First-principles data

Calculations on (SF₃)(BF₄) (trifluorosulfonium tetrafluoroborate) in P2₁3 (element: S) with the Bethe-Salpeter equation for an X-ray absorption spectrum (on r2SCAN's bands) yield a cross-section at the first peak of the S K edge by the Bethe-Salpeter equation of 1.47 Mb.
Calculations on Sr4TiMo3O12 in P4/mmm (wavelength: 633, thickness: 10) with DFT-r2SCAN yield a contrast of the reflectance between polarisations at 633 nm of 17 points, a mean absorption of a small sphere in water from 400 to 700 nm of 29.5 μm² per μm³, a mean absorption of a small sphere in water from 700 to 1350 nm of 10.7 μm² per μm³ and a mean ε2 of the transitions between bands from 800 to 2500 nm of 21.4.
Calculations on monoclinic ferric phosphate in P2₁/c with DFT-HSE06 yield a free path beyond which half of the heat is carried at 300 K by the Boltzmann equation in HSE06 of 16.4 nm and a share of the heat-carrying phonons' scattering that is by four-phonon collisions at 300 K by the Boltzmann equation in HSE06 of 26.8 %.
With DFT-r2SCAN, we obtain for ZrNiGe in Pnma (remark: without scattering by electrons; metallic, and in good metals electrons carry most of the heat; the lattice part leaves out scattering by electrons, so may be too high) a lattice thermal conductivity along a at 300 K by the Boltzmann equation in r2SCAN of 8.74 W/(m K), a lattice thermal conductivity along b at 300 K by the Boltzmann equation in r2SCAN of 8.50 W/(m K), a lattice thermal conductivity along c at 300 K by the Boltzmann equation in r2SCAN of 7.09 W/(m K), a mean lattice thermal conductivity with one isotope of each element at 300 K by the Boltzmann equation in r2SCAN of 8.58 W/(m K) and a lattice thermal conductivity in its best direction at 300 K by the Boltzmann equation in r2SCAN of 8.74 W/(m K).
Calculations on Th₂Ni₂InBi in I4̄2d with DFT-r2SCAN yield a density of 10.39 g/cm³, an energy above competing phases of -11 meV/atom and a cohesive energy of 4.93 eV/atom.
With HSE06 with spin-orbit coupling where it matters, over all directions, we obtain for ScSbSe₂S in Pnma (carriers: electrons) a mean electron mass of 0.86 electron masses.
With Boltzmann equation in the hybrid HSE06, we obtain for nickel orthosilicate spinel (temperature: 300, grain: 20) a mean width of the phonons, as a share of their frequency, at 300 K by the Boltzmann equation in HSE06 of 1.00 % and a share of the lattice thermal conductivity that is tunnelling between modes at 300 K by the Boltzmann equation in HSE06 of 1.69 %.
Calculations on Nowotny–Juza lithium zinc phosphide with DFT-r2SCAN yield an energy of formation of -0.66 eV per atom.